Simulation summary

When ordered Mg₀.₅Zn₀.₅S₀.₂₅Se₀.₇₅ in R3m, #160 (at the lattice parameters of Cd₂Zn₂SSe₃) is calculated with evGW0@r2SCAN, the calculated smallest direct gap is 3.066 eV.

When Ca₃Zn₃BiSb₂H₃ in R3, #146 is calculated with HSE, the calculated smallest direct gap is 2.080 eV.

When In2Ga2S3Se in P3m1 (at 3 GPa) is calculated with r2SCAN+rVV10, the calculated smallest direct gap is 1.417 eV.

When ordered In₀.₂₅Al₀.₇₅P₀.₅Sb₀.₅ in Cm, #8 (-2% (001) biaxial strain) is calculated with r2SCAN+SOC, the calculated smallest direct gap is 1.263 eV.

As measured, MgTi2O5 (Cmcm) has a band gap of 3.6 eV (298 K). We ran GGA-PBEsol on MgTi₂O₅ (magnesium dititanate) in Pmmn, #59 and found that its calculated smallest direct gap is 3.162 eV.

We ran vdW-DF2 on Sr4ZnCdAs4 in Cm and found that its calculated smallest direct gap is 0.242 eV.

We ran HSE on CaBiS₂Br in C2/m, #12 (ε_biax = +3% in the (010) plane, all other strains zero) and found that its calculated smallest direct gap is 2.861 eV.

We ran HSE06+D3 on Ga₂PbBr₆ in R3, #146 (-3% (0001) biaxial strain) and found that its calculated smallest direct gap is 3.586 eV, its energy relative to the unstrained cell is 4.949 meV/atom and its mean in-plane stress, positive in tension is -0.724 GPa.

When CdAsO2Cl in P21/m (on the lattice of CdSbO2Cl) is calculated with r²SCAN, the calculated smallest direct gap is 2.727 eV.

We ran SOGGA11-X on InAl₂Sb₃ in Imm2, #44 and found that its calculated smallest direct gap is 2.976 eV.

When K₃H₂F in Immm, #71 (P = 1.5 GPa) is calculated with PBEsol+D3(BJ), the calculated smallest direct gap is 3.925 eV.

We ran DD-RSH-CAM+SOC on Na₂TeSOF₄ in Cm, #8 and found that its calculated smallest direct gap is 5.976 eV.

As measured, unstrained AlN (wurtzite, P63mc) has a band gap of 6.0 eV (300 K). We ran DD-r2SCANH on wurtzite AlN in P63mc (+1% uniaxial strain along [0001], other dimensions held) and found that its calculated smallest direct gap is 6.613 eV.

When Al₃PSb₂ in P3m1, #156 (P = 1.5 GPa) is calculated with r2SCAN0, the calculated smallest direct gap is 1.976 eV.

Experiment gives unstrained CdS (P63mc) a band gap of 2.45 eV (298 K). When rock-salt cadmium monosulfide in Fm-3m, #225 (uniaxial strain ε = +1% along [110]) is calculated with mBJ, the calculated smallest direct gap is 2.990 eV.

We ran r2SCAN0 on delafossite silver aluminium oxide in R-3m, #166 (-0.8% (0001) biaxial strain) and found that its calculated smallest direct gap is 5.228 eV.